First-principles data

Q: What does r2SCAN give for Ag5Pd2Ba4 [P2/m, no. 10]?
A: The interband ε_2 at 0.5 eV is 31, the interband ε_2 at 0.75 eV is 25, the interband ε_2 at 1 eV is 16, the interband ε_2 at 1.25 eV is 18, the interband ε_2 at 1.5 eV is 15 and the interband ε_2 at 2 eV is 10.

Q: What does r2SCAN give for Ga3CuYb [C2/m, no. 12]?
A: The interband ε_2 at 3 eV is 16 and the interband ε_2 at 5 eV is 6.5.

Q: What does r2SCAN give for ZnRuBaP [P4/nmm, no. 129]?
A: The interband ε_2 at 3 eV is 11 and the interband ε_2 at 5 eV is 5.2.

Task: estimate the r2SCAN result for Tl6Hg2Sb [P-62m, no. 189].
Answer: interband ε_2 at 0.5 eV 45, interband ε_2 at 0.75 eV 47, interband ε_2 at 1 eV 49, interband ε_2 at 1.25 eV 44, interband ε_2 at 1.5 eV 31 and interband ε_2 at 2 eV 33